First-principles data

Task: estimate the r2SCAN+rVV10 result for N$_2$O(ads) on Si$_{0.5}$Ge$_{0.5}$(100)-(2×1)-Cl, with two Cl per dimer, one on each atom (molecular adsorption, coverage 0.82 nm⁻²) (remark: one random arrangement of the alloy; at best metastable, as a reacted form is lower in r2SCAN+rVV10).
Answer: shortest adsorbate-surface O(ads)···Ge(surf) contact (non-bonded) 3.13 Å, largest change in N-N bond length on adsorption -0.005 Å and largest change in nitrogen-oxygen bond length on adsorption 0.005 Å